When Hf on the Ti site (HfTi) (next to 4 Cu and 4 Ru) in Ti4Ru3Cu (#47) (substituted fraction x = 1/16) is calculated with PET-MAD-S 1.6 (machine-learned potential), the substitution energy is 0.0 eV.